Computed values

Crystal	Space group	Case	Functional	Remark	Result
ScAl3O6	Cm	-	GW (G0W0 from PBE)	-	theoretical smallest direct gap 7.236 eV
Nb2Cu	P4/mmm	-	PBE	-	density of states within about 0.2 eV of the Fermi energy 0.732 states/eV per atom; Fermi velocity averaged over the Fermi surface 4.277 10⁵ m/s
PbGeSSe	Pmc21	-	revPBE	doubtful: it includes the strain energy of another functional's geometry	formation enthalpy -0.32 eV per atom
AgBa3N	P63/mmc	-	r2SCAN	doubtful	density of states within about 0.2 eV of the Fermi energy 0.733 states/eV per atom
MnRuPt3Ni3	P4mm	-	PBE	-	total magnetic moment per atom 0.93 μB/atom
CoNiSi4	P4/mmm	+2% biaxial strain in the (001) plane, other dimensions held	PET-MAD-S 1.6 (machine-learned potential)	-	lowest zone-center optical phonon frequency (negative if imaginary) 184.8 cm⁻¹
TiF3	-	free-standing 2D crystal, biaxially strained in plane by -1%	HSEsol	doubtful: this k-mesh is coarse for a metal	VBM depth below vacuum 6.74 eV
LaTiGe	P4/nmm	-	PBEsol	-	total magnetic moment per atom 0.04 μB/atom
WTe2	-	free-standing 2D crystal, +1.6% in-plane uniaxial strain perpendicular to the shortest lattice vector	HSE06@PBE	-	theoretical smallest direct gap 1.568 eV
Al2B2N3As	P-6m2	on the lattice of Al2B2N3P	HSEsol	-	theoretical smallest direct gap 0.160 eV
ordered Ga0.5Al0.5P	P-4m2	-0.75% uniaxial deformation along [100]	PBE	-	cell volume per atom 20.8 Å^3/atom
YGa2AlAs4	Pm	-	PBEsol	-	theoretical smallest direct gap 0.350 eV
CsKHfF6	P3m1	-	r2SCAN	-	m_e* 0.66 mₑ
AuCuI2	R3m	-	HSE06	-	theoretical smallest direct gap 1.511 eV
TiRuNiSi2	I-4m2	-	PET-OMat-S (machine-learned potential)	without LO-TO splitting	maximum zone-center phonon frequency (no LO-TO splitting) 530 cm⁻¹
MoAg	Cmmm	(100) in-plane biaxial strain of -2.4%, no out-of-plane cell relaxation	r2SCAN	-	theoretical band gap E_g 0.00 eV
LiAgF2	R-3m	-	RPBE	-	m_e* 1.05 mₑ
InGa5N6	Cm	-	GFN1-xTB (tight binding)	-	cell volume per atom 13.6 Å^3/atom
InB5N3P3	Amm2	-	r2SCAN+D3(BJ)	-	D_calc 2.744 g/cm³; average nearest-neighbor distance 1.644 Å; lattice constant a 6.270 Å; lattice constant b 2.576 Å; unit-cell edge length c 22.76 Å; average distance from the In site to its first coordination shell 2.264 Å
ordered ZnS0.5Se0.5	P-4m2	-	Stillinger-Weber (force field)	-	cell volume per atom 21.5 Å^3/atom
HfSiC2	R3m	-	LDA	-	cell volume per atom 12.7 Å^3/atom
WS3	Pm-3m	-	GFN1-xTB (tight binding)	-	lowest zone-center optical phonon frequency (negative if imaginary) 98.31 cm⁻¹
MoW3S6Se2	Cm	-1.6% uniaxial deformation along [001]	GFN1-xTB (tight binding)	-	theoretical band gap E_g 1.77 eV
SnVS4	P-3m1	-	PBE	-	total magnetic moment per atom 0.11 μB/atom